{"compound": "ZrO2:La (Pca2₁, 6.25% cation-site substitution, 1.56% of O sites vacant for charge balance)", "system": "(001) epitaxial film, -1% biaxial strain, alloy modeled by one Zr30La2O63 SQS", "method": "r2SCAN+rVV10", "mass density ρ [g cm⁻³]": 6.120, "effective polar phonon frequency [cm^-1]": 299}
{"compound": "molybdenum", "space_group": "Im-3m, No. 229", "system": "randomly distributed substitutional Si on Mo sites, N_defects/N_sites = 3.0/100", "method": "DFT (PBEsol)", "ρ_calc [g cm⁻³]": 10.3, "volume change relative to the perfect crystal with the same number of lattice sites (uncertainty at least 0.5 percentage points) [%]": -0.6}
{"compound": "solid W(C4H6)(CO)4 (C4H6 has SMILES C=CC=C)", "system": "molecular solid, space group: P-1, formula units per primitive cell: 2, packing: hypothetical, from the Cr analog", "method": "rev-vdW-DF2", "ρ_calc [g cm⁻³]": 2.541, "lowest optical phonon frequency at Γ [cm^-1]": 29}
{"compound": "(Mg, Ge)-codoped w-AlN with Mg on 12.5% and Ge on 12.5% of cation sites", "system": "zero stress, one Al36Mg6Ge6N48 special quasirandom structure (SQS)", "method": "r2SCAN+rVV10", "mass density ρ [g cm⁻³]": 3.594, "effective polar-mode frequency perpendicular to the c-axis [cm^-1]": 639, "effective polar phonon frequency along c [cm^-1]": 593}
{"compound": "wurtzite Al0.75Sc0.25N doped with 8.33% B on the cation sites", "system": "(0001) epitaxial film, +2% biaxial strain, alloy modeled by one Al32Sc12B4N48 SQS", "method": "r2SCAN+rVV10", "mass density ρ [g cm⁻³]": 3.263, "effective polar-mode frequency perpendicular to the c-axis [cm^-1]": 589, "effective polar phonon frequency along c [cm^-1]": 495}
{"compound": "orthorhombic Pca2_1 Hf0.5Zr0.5O2:Sc (6.25% of cation sites) with compensating vacancies on 1.56% and additional uncompensated vacancies on 1.56% of the O sites", "system": "zero stress, one Hf15Zr15Sc2O62 special quasirandom structure (SQS)", "method": "r2SCAN+rVV10", "mass density ρ [g cm⁻³]": 7.950, "effective polar phonon frequency [cm^-1]": 310}
{"compound": "wurtzite AlN doped with 33.3% Y on the cation sites", "system": "(0001) epitaxial film, -3% biaxial strain, alloy modeled by one Al32Y16N48 SQS", "method": "r2SCAN+rVV10", "mass density ρ [g cm⁻³]": 4.207, "effective polar-mode frequency perpendicular to the c-axis [cm^-1]": 545, "effective polar phonon frequency along c [cm^-1]": 492}
{"compound": "crystalline Ni(C5H5)2", "system": "molecular crystal, P21/c, Z = 2 (primitive cell), ordered model of the disordered structure", "method": "rev-vdW-DF2", "ρ_calc [g cm⁻³]": 1.607, "lattice parameter (unique axis) [Å]": 8.135, "lowest optical phonon frequency at Γ [cm^-1]": 40}